DFT results

Task: estimate the LDA result for V(Sc)× in ordered Sc0.5Al0.5N (No. 160) (28-atom cell, from the pure elements) (remark: doubtful: it includes the strain energy of another functional's geometry).
Answer: formation energy 10.25 eV

Task: estimate the PET-MAD-S 1.6 (machine-learned potential) result for Pb(Cd)× in Na2CdPb (No. 216) (32-atom cell, from the pure elements).
Answer: formation energy 0.27 eV

Task: estimate the PBEsol result for V(Pb)× in Pb2AlNbO6 (No. 6) (30-atom cell, from the pure elements).
Answer: formation energy 3.94 eV

Task: estimate the vdW-DF result for Te(Se)× in ordered CdSe0.5Te0.5 (No. 160) (28-atom cell, from the pure elements) (remark: doubtful: it includes the strain energy of another functional's geometry).
Answer: formation energy 0.66 eV

Q: What does PBE give for W(Hf)× (site 1 of 2) in Hf2Nb3WN6 (No. 156) (48-atom cell, from the pure elements)?
A: The formation energy is 2.70 eV.

Task: estimate the SevenNet-l3i5 (machine-learned potential) result for Zr(Hf)× (site 1 of 2) in ordered Zr0.25Hf0.75O2 (No. 10) (24-atom cell, from the pure elements).
Answer: formation energy 0.74 eV

Q: What does PBEsol give for a neutral Au-on-Pt antisite in PtAuIn4 (R-3m) (24-atom cell, from the pure elements)?
A: The formation energy is 0.73 eV.

Task: estimate the PET-OMat-S (machine-learned potential) result for Vac(V)× in VCoNiSi3 (No. 160) (24-atom cell, from the pure elements).
Answer: formation energy 1.96 eV

Q: What does LDA give for Mo(Se)× in MoSeTe (No. 187) (24-atom cell, from the pure elements) (remark: doubtful: it includes the strain energy of another functional's geometry)?
A: The formation energy is 5.46 eV.

Task: estimate the PET-OMat-S (machine-learned potential) result for V(Ba)× in BaTiO3 (barium titanate) (No. 25) (under +1.5% of biaxial strain in the (100) plane, 30-atom cell, from the pure elements).
Answer: formation energy 8.29 eV

Task: estimate the r2SCAN result for Al(In)× in ordered In0.5Al0.5Sb (No. 156) (36-atom cell, from the pure elements) (remark: doubtful: it includes the strain energy of another functional's geometry).
Answer: formation energy -0.13 eV

Q: What does r2SCAN+D3(BJ) give for N(i)× in Nb (niobium) (No. 139) (under +1.5% of biaxial strain in the (001) plane, 32-atom cell, from the pure elements) (remark: doubtful: it includes the strain energy of another functional's geometry)?
A: The formation energy is -2.96 eV.